Computed values

Compound & Space group & experiment & Theory & Result \\
\hline
Ba5AgAu & P21/m & - & r²SCAN & atomic volume 48 Å³/atom \\
Ca$_2$PtAg & P2$_1$/m & - & r²SCAN & heat of formation -0.7 eV per atom \\
Cs$_4$V$_2$O$_3$(SO$_4$)$_4$ & P$\bar{1}$ & - & r2SCAN shifted to the HSE06 gap & long-wavelength index of refraction 1.68; electronic dielectric constant 2.83; n at 589 nm 1.72; birefringence in the long-wavelength limit 0.039; 589 nm birefringence 0.043; Abbe number V$_d$ 24 \\
AuIrTe$_4$ & P2/m & - & r2SCAN+rVV10 & N(E$_F$) with SOC 0.17 per eV per atom \\
SrHf$_4$S$_8$ & C2/m & - & r2SCAN+rVV10 & Im ε$_{inter}$ at ħω = 0.5 eV 1.8; Im ε$_{inter}$ at ħω = 0.75 eV 0.62; Im ε$_{inter}$ at ħω = 1 eV 0.38; Im ε$_{inter}$ at ħω = 1.25 eV 0.25; Im ε$_{inter}$ at ħω = 1.5 eV 0.11; Im ε$_{inter}$ at ħω = 2 eV 0.10 \\
Sr2MgUS5 & Cmc21 & - & HSE & theoretical E$_g$^dir 2.34 eV \\
BaCaGe$_3$ & Cmcm & - & r²SCAN & resistivity × MFP, worst axis 59.6 ×10⁻¹⁶ Ω m² \\
BaGa$_2$Al & Pnma & - & r²SCAN & intraband plasma frequency 2.37 eV; root-mean-square Fermi velocity 3.83 ×10⁵ m/s; figure of merit ρ$_{0λ}$ 36.2 ×10⁻¹⁶ Ω m²; minimum plasma frequency 1.58 eV; maximum plasma energy ħω_p 3.41 eV; ρλ product along the best axis 18.8 ×10⁻¹⁶ Ω m² \\
La4ScTe5 & R-3m & - & r2SCAN+rVV10 & intraband plasma frequency 4.30 eV; root-mean-square Fermi velocity 5.74 ×10⁵ m/s; figure of merit ρ$_{0λ}$ 16.6 ×10⁻¹⁶ Ω m²; minimum plasma frequency 4.19 eV; maximum plasma energy ħω_p 4.49 eV; ρλ product along the best axis 15.7 ×10⁻¹⁶ Ω m² \\
PmDyO2Se & P21/m & - & r²SCAN & conduction-band effective mass 0.71 m_e \\
TlLuBeS$_3$ & Cmcm & - & r²SCAN & theoretical lowest direct bandgap including spin-orbit interaction 2.82 eV \\
rhenium heptafluoride & P$\bar{1}$ & ReF7 (cubic, Im-3m): density = 4.32 g/cm³ (298 K) & r2SCAN+rVV10 & convex hull distance ΔE$_{hull}$ 0.0 meV per atom; cohesion energy 4.04 eV per atom; density 5.26 g/cc; E$_{form}$ (SOC) -2.258 eV per atom \\
Sr$_2$BiPtO$_6$ & C2/m & - & r²SCAN & density-of-states mass of conduction electrons 11 m_e; CB effective density of states at 300 K 9.1e+20 cm⁻³; ΔE to next CB (same spin) 0.86 eV; m$_h$* 2.5 m_e; hole DOS effective mass 5.6 m_e; VB effective density of states at 300 K 3.3e+20 cm⁻³ \\
Sc$_3$Rh$_4$Cu & R$\bar{3}$m & - & r²SCAN & g(E$_F$) 0.39 per eV per atom \\
Ba$_2$GdMoO$_6$ & C2/m & - & r2SCAN+U & ΔE to next VB (same spin) 1.55 eV \\
NiIrO$_4$ & Cmmm & - & r2SCAN+U & bulk elastic modulus 191 GPa \\